{"compound": "Pca2_1 Hf₀.₅Zr₀.₅O₂ (001) slab in vacuum (6 cation layers)", "system": "polar c axis, alternating Hf and Zr planes, 2 HCl adsorbed on each surface per 26 Å² cell, surfaces labeled by the as-cut polarization", "method": "LDA on r²SCAN+rVV10 geometries", "remark": "not checked against measurements; the film left that phase as it relaxed, and what it became depends on the search; rough, as the bare film leaves this phase", "energy of adsorption on the initially bare film, per HCl (negative when energetically favoured) [eV]": -1.959}
{"compound": "amorphous Ga-Zn oxide (Ga:Zn = 5:1)", "system": "Ga atom (neighbours O at 1.81, 1.82 and 1.84 Å; H at 1.56 Å; nearest metal Ga at 2.81 Å; 1.56 Å from the defect) at an O vacancy holding two H (charge +2; as one H on metal and a hydroxyl; the missing O was bonded to 3 Ga; nearest metals Ga at 1.8 Å, Ga at 1.9 Å, Ga at 2.2 Å, Ga at 3.4 Å and Ga at 3.7 Å)", "method": "HSE06 ΔSCF on r²SCAN geometries", "remark": "not checked against measurements; a learned potential made the glass; without the cell's charged background, about 0.2 eV higher per unit of positive charge", "Ga 2p core-level binding energy shift relative to the Ga average in the defect-free film [eV]": 0.48}
{"compound": "isolated system of one neutral silicon atom and one neutral scandium atom", "system": "lowest electronic state found, relative to the separated-atom limit", "method": "scalar-relativistic MP2", "remark": "not checked against measurements", "interaction energy at a separation of 0.15 Å [eV]": 10321.1, "interaction energy at a separation of 0.2 Å [eV]": 5910.7, "interaction energy at a separation of 0.25 Å [eV]": 3736.8, "interaction energy at a separation of 0.3 Å [eV]": 2565.8, "interaction energy at a separation of 0.35 Å [eV]": 1792.7, "interaction energy at a separation of 0.4 Å [eV]": 1259.2}
{"compound": "a-InGaZnO₄", "system": "O atom (neighbours Zn at 1.92 Å (which has 4 O), In at 2.00 Å (4 O), In at 2.07 Å (6 O)), no defects, quench #8, broadening = 1 eV, energy calibrated to expt. ZnO peak", "method": "r²SCAN with half a core hole", "remark": "such values missed their lab check; a learned potential made the glass", "E_onset (O K-edge, σ = 0.25 Mb) [eV]": 531.38, "centroid energy of the O K-edge absorption spectrum between 528 and 548 eV [eV]": 538.77, "O K-edge NEXAFS peak position (1st of 4) [eV]": 534.0, "O K-edge NEXAFS peak energy (2nd peak out of 4) [eV]": 537.5, "O K-edge photoabsorption peak location (no. 3 of 4) [eV]": 540.2, "energy of the 4th of 4 peaks in the oxygen K-edge X-ray absorption spectrum [eV]": 544.6}
{"compound": "gaseous VOBr2⁻", "system": "anion of: dibromooxovanadium", "method": "ωB97M-V//ωB97X-D3(BJ)", "ground-state multiplicity": 3}
{"compound": "Ir(111)-(2×2) with 0.25 ML of O in fcc sites", "system": "O atom (in C2H3O; bonded to C, and to Ir of the surface) of reacted acetic acid (split into C2H3O (on Ir and O) and OH (on Ir)), areal coverage of 0.98 per square nanometer", "method": "r²SCAN+rVV10", "remark": "other products may be lower", "bond distance R(O–C) [Å]": 1.27, "O–Ir bond length to the surface [Å]": 2.05, "Δz above the uppermost heavy atom of the adsorbate-free surface [Å]": 0.8}
{"compound": "RuAl(110) (clean surface)", "system": "surface Ru atom (bonded to 6 Al and 4 Ru, and to 2 C of the adsorbate; 0.2 Å above the adsorbate-free surface's top heavy atom; one of 2 alike) beside reacted Cr(CO)6 (split into C5CrO5 (on Al and Ru) and CO (on Al and Ru)), areal coverage of 1.00 per square nanometer", "method": "r²SCAN on r²SCAN+rVV10 geometries", "remark": "other products may be lower", "Bader atomic charge q(Ru) in the electronic ground state [e]": -1.11, "Bader charge on Ru in the core-hole state, including the charge of the hole [e]": -1.08, "peak-to-peak variation of the initial-state ruthenium 3d5/2 shift among like atoms [eV]": 0.27}
{"compound": "bare C54-TiSi2(001)", "system": "reaction Hf(NMe2)4 → C8H23HfN4* + H* (by C-H scission; Hf(NMe2)4 = tetrakis(dimethylamido)hafnium) at a full inhibitor layer of aniline (bound by aniline → C6H6N* + H*; 4.5 per nm²), 1.57 nm² cell, gas at 10 Pa", "method": "transition-state theory on optB88-vdW//r²SCAN+rVV10", "remark": "not checked against measurements; a higher saddle may lie on the way; the inhibitors move aside, over an unknown barrier; the slab has a lower form; with estimated vibrations", "activation energy of the reaction from the adsorbed state, from the local Arrhenius slope at 250 °C [eV]": 2.83, "log10 of the forward rate constant from the adsorbed state (s⁻¹) at 250 °C": -19.1, "log kb (base 10, backward reaction, s⁻¹) at 250 °C": 1.7, "lg of the reactive collision probability at the surface at 250 °C": -31.3}
{"compound": "bulk ZnO (P63mc) in which calcium occupies 6.25% of the zinc positions (impurity density 2.6×10²¹ cm⁻³)", "system": "non-SOC calculation, ordered array of neutral impurities, host at its undoped r2SCAN lattice constants", "method": "TASK on r²SCAN geometries", "remark": "the same calculation in HSE06 missed its lab check", "theoretical doped-minus-undoped band gap difference using the host-like band edges [eV]": 0.177}
{"compound": "clean Cu(111) surface", "system": "C atom (bonded to 3 H and C; one of 3 alike) of intact adsorbed tBuCOOH, areal coverage of 1.14 per square nanometer", "method": "PBEsol ΔSCF on r²SCAN+rVV10 geometries", "remark": "not checked against measurements; the hole is probably overscreened in this small cell", "core-level C 1s binding-energy shift (relative to C bonded to 3 H and C in gaseous tBuCOOH, after adding the adsorbate-free surface's work function) [eV]": -0.79}
{"compound": "undoped tetragonal Hf₀.₅Zr₀.₅O₂ (P42/nmc) with charge-uncompensated vacancies on 3.12% of O sites", "system": "in-plane lattice fixed to the polar phase's (111) plane at 0% biaxial strain, most stable orientation of this phase, one Hf₁₆Zr₁₆O₆₂ special quasirandom structure", "method": "r²SCAN+rVV10", "average QTAIM atomic charge of Hf [e]": 2.73, "average QTAIM atomic charge of Zr [e]": 2.55, "average QTAIM atomic charge of O [e]": -1.36}
{"compound": "aqueous conversion of [Hg(C2H8N2)(H2O)4]²⁺ (octahedral, singlet, ligand bound by 2 amine N) to [Hg(C2H9N2)(OH)(H2O)]²⁺ (T-shaped, singlet, ligand bound by 1 amine N, protonated at amine N)", "system": "balanced by liquid water; ligand, in any protonation state: ethylenediamine", "method": "ωB97M-V/SMD//B3LYP-D4 with 12 explicit outer waters and a learned potential's vibrations", "remark": "not checked against measurements; unsure by about 10 kJ/mol", "ΔG° at 25 °C [kJ/mol]": 6.0}
{"compound": "breaking of the Si–N bond by an aqueous F⁻ ion in a Si(OSiH₃)₃-NHSiH₃ cluster representing silicon oxynitride", "system": "3 extra explicit H2O, [etchant] = 1 M, associative pathway", "method": "LC-ωPBE-D3(BJ)/SMD//B3LYP-D4", "remark": "this method missed its lab check; the change with temperature is unreliable; ωB97M-V's Si-N barriers are far below those from measured etch rates", "log10(k_Eyring/s⁻¹) per bond at 80 °C with 1 mol/L etchant": -1.2}
{"compound": "C₂H₂* → 2 CH* on N-precovered Rh(111) (4.0 N/nm²)", "system": "slab cell with a surface area of 1.01 nm²", "method": "r²SCAN+rVV10//rev-vdW-DF2", "remark": "the same calculation in rev-vdW-DF2 missed its lab check on clean surfaces' barriers; the saddle has no imaginary mode on a rigid slab; DFT didn't follow the whole path; the slab's lower magnetic state isn't used; the clean surface's value is doubtful", "TS energy shift, covered minus clean surface, gas-referenced [eV]": 0.31}
{"compound": "conversion of Al(CH₃CH(CH₂)CH₃)3* and RhCl(CO)₂* into Al(CH₃CH(CH₂)CH₃)3Cl* and Rh(CO)₂* on aluminum/rhodium-terminated RhAl(110)", "method": "r²SCAN+rVV10//rev-vdW-DF2", "remark": "the same calculation in rev-vdW-DF2 missed its lab check; only an estimate, as no saddle converged", "activation energy relative to the separately adsorbed reactants [eV]": 1.39}
{"compound": "cubic C", "space_group": "#227", "system": "interstitial As atom (Asᵢ), defect charge +1, spin moment 2 μB, concentration 1·10²⁰ cm⁻³, neglecting scattering by free electrons and holes", "method": "r²SCAN + T-matrix and Boltzmann transport", "remark": "this method missed its lab check on dopants that give free carriers; leaves out scattering by the defect's spin or reorientation", "average rate of phonon scattering by defects at 4 THz [ns⁻¹]": 8.0, "average rate of phonon scattering by defects at 6 THz [ns⁻¹]": 490, "average rate of phonon scattering by defects at 8 THz [ns⁻¹]": 440, "average rate of phonon scattering by defects at 12 THz [ns⁻¹]": 210, "average rate of phonon scattering by defects at 16 THz [ns⁻¹]": 190, "average rate of phonon scattering by defects at 24 THz [ns⁻¹]": 140}
{"compound": "α-cristobalite SiO₂(101) with single silanols (one OH per surface Si) at 4.9 per nm²", "system": "reaction O-SiMe3* + H2O2 → O-SiMe2(OMe)* + H2O (oxidant's insertion; following O-H* + SiMe3(NMe2) → O-SiMe3* + HNMe2; the grafted Si is bonded to one O of the surface), in-plane supercell area 1.63 nm²", "method": "r²SCAN+rVV10", "remark": "not checked against measurements", "adsorption energy before reaction, E(adsorbed) − E(separated) [eV]": -0.74, "reaction energy from separated reactants to separated products [eV]": -3.61, "E_rxn at the most stable site found (separated products vs. separated reactants) [eV]": -3.82, "reaction energy from separated reactants to adsorbed products, before desorption [eV]": -4.32, "desorption energy E_des (gaseous product) [eV]": 0.72}
{"compound": "isolated system of one neutral aluminum atom and one neutral rubidium atom", "system": "lowest electronic state identified", "method": "scalar-relativistic r²SCAN", "highest occupied molecular orbital (HOMO) energy at r = 0.5 Å [eV]": -2.34, "highest occupied molecular orbital (HOMO) energy at r = 0.6 Å [eV]": -2.86, "highest occupied molecular orbital (HOMO) energy at r = 0.7 Å [eV]": -3.80, "highest occupied molecular orbital (HOMO) energy at r = 0.8 Å [eV]": -3.18, "highest occupied molecular orbital (HOMO) energy at r = 0.9 Å [eV]": -3.09, "highest occupied molecular orbital (HOMO) energy at r = 1 Å [eV]": -3.19}
{"compound": "an extra C atom in amorphous Ti42Si8N50", "system": "in one cell, at the highest saddle of the easiest endless path, with nearby atoms N 1.33, Ti 2.09, Ti 2.15, Ti 2.22 Å away, without zero-point energy", "method": "RPBE on rescaled r²SCAN geometries", "remark": "not checked against measurements; for H in metallic glasses such barriers are mostly above the measured ones; a learned potential made the glass", "activation energy of permeation (per atom, from diamond) [eV]": 2.92}
{"compound": "the gas-phase dissociative electron attachment e⁻ + GeMe2F → GeMe2⁻ + F", "method": "CCSD(T)//ωB97X-D3(BJ)", "remark": "not checked against measurements", "thermochemical threshold at 0 K [eV]": 3.81}
{"compound": "amorphous ternary oxide containing indium and zinc in a mole ratio of 2 to 1", "system": "hydroxyl's H at interstitial H (charge +1)", "method": "HSE06 on r²SCAN geometries", "remark": "such values missed their lab check, which had only other elements; a learned potential made the glass; some sites include a lasting rearrangement of the glass", "average absolute value of C_Q(²H) across 8 sites [MHz]": 0.231, "lowest absolute value of C_Q(²H) across 8 sites [MHz]": 0.166, "²H quadrupole coupling e²qQ/h (C_Q), largest magnitude among 8 sites [MHz]": 0.261, "SD (1σ) of abs(C_Q) for ²H over 8 sites [MHz]": 0.032}
{"compound": "the gas-phase dissociative electron attachment e⁻ + Mo(allyl)(CO) → Mo(CO) + allyl⁻", "method": "ωB97M-V//ωB97X-D3(BJ)", "remark": "not checked against measurements; a ground state's spin is unsure", "thermochemical threshold at 0 K [eV]": 2.45}
{"compound": "OH adsorption on Si(100)-2×1 with a single Cl on each atom of every dimer", "system": "adsorbed without dissociation, 0.85/nm²", "method": "r²SCAN+rVV10", "remark": "at best metastable, as a reacted form is lower in r2SCAN+rVV10; a bond of the surface opens", "adsorption-induced deformation energy of the surface [eV]": 2.39, "adsorbate contribution to the deformation energy [eV]": 0.01, "interaction energy between the distorted adsorbate and distorted surface [eV]": -5.15, "change in nonlocal dispersion energy on adsorption [eV]": -0.13, "ZPE change on adsorption [eV]": 0.13, "highest harmonic wavenumber of the adsorbate [cm⁻¹]": 3721}
{"compound": "perovskite cell of 8 BaTiO₃ units with 4 of its titanium atoms replaced by hafnium", "system": "one quasi-random cell, stress-free, space group Cc, pseudocubic axes a ≤ b ≤ c, single domain at 0 K and fixed strain", "method": "DFT (LDA)", "remark": "the same calculation in r2SCAN+rVV10 missed its lab check; the cell is polar, so this may be a frozen ferroelectric's response", "average static permittivity ⟨εs⟩": 58.0, "static k-value in the a direction": 54.8, "b-axis static dielectric constant": 59.6, "static k value in the c direction": 59.6}